Calculated properties

With r²SCAN+D3(BJ)+SOC, we obtain for AsLa4PSb2 (P2/m) a density of states within about 0.4 eV of the Fermi level of 0.131 states/eV per atom. With PBEsol, we obtain for a neutral As-site vacancy (site 1 of 3) in Al6As5P (P-4m2) (48-atom cell, μ_i = μ_i(pure element)) a defect formation energy of 3.91 eV. Calculations on a Nb-on-Mo substitution in A15 GeMo3 (1/24 substitution) with PET-MAD-S 1.6 (machine-learned potential) yield a substitution energy of -0.42 eV. With PBEsol, we obtain for AgNiPd3Sn (R3m) a density of states within about 0.4 eV of the Fermi level of 0.836 states/eV per atom.